Computed values

CaZn (space group Pm-3m)
functional: LAK
formation energy: -0.22 eV per atom

ZrFeRhIn (space group F-43m)
functional: LDA
remark: doubtful: it includes the strain energy of another functional's geometry
formation energy: -0.43 eV per atom